crystal & space group & theory & relative permittivity ε$_r$ (electronic contribution, averaged over directions) & long-wavelength refractive index n$_∞$ averaged over polarisation directions \\
\hline
Ac$_2$NOBr & P3m1, #156 & DFT-r2SCAN & 4.668 & 2.160 \\